First-principles data

(0001) surface of α-quartz (SiO2) with 9.7 geminal silanol groups per nm², surface O atom (bonded to H and Si, and to Zr of the adsorbate; donating an H bond to O; 0.1 Å above the adsorbate-free surface's top heavy atom; one of 2 alike) beside intact adsorbed ZrCl4, θ = 0.70 nm⁻²; PBEsol ΔSCF on r2SCAN+rVV10 geometries (remark: its lab check passed, but had no case like this); O 1s core-electron binding energy (CEBE) from the adsorbate-free substrate's vacuum level on a scale anchored to one measured line 538.79 eV; O 1s core-level shift with respect to the substrate line 0.81 eV
amorphous Al2O3 with a surface OH density of 7.2 nm⁻², surface O atom (bonded to H, and to C of the adsorbate; donating an H bond to O; 1.1 Å below the adsorbate-free surface's top heavy atom) beside reacted C2H2 (turned into C2H3O (with OH from the slab, on Al)), θ = 0.90 nm⁻²; r2SCAN ΔSCF on r2SCAN+rVV10 geometries (remark: one small patch, and a learned potential made the glass; the surface is metastable, as it has a lower form; other products may be lower); O 1s core-electron binding energy (CEBE) from the adsorbate-free substrate's vacuum level on a scale anchored to one measured line 537.88 eV; O 1s core-level shift with respect to the substrate line 1.85 eV; initial-state term of ΔEB(O 1s) relative to the substrate line 1.35 eV; final-state component of the O 1s CLS (referenced to the substrate line) 0.50 eV
amorphous HfO2 with a surface OH density of 6.7 nm⁻², O atom (bonded to C, and to Hf of the surface) of intact adsorbed CF3COOH, θ = 0.84 nm⁻²; HSE06 ΔSCF on r2SCAN+rVV10 geometries (remark: its lab check passed, but had no case like this; one small patch, and a learned potential made the glass; at best metastable, as a reacted form is lower; a bond of the surface opens); O 1s core-electron binding energy (CEBE) from the adsorbate-free substrate's vacuum level on a scale anchored to one measured line 535.92 eV; O 1s core-level shift with respect to the substrate line 1.57 eV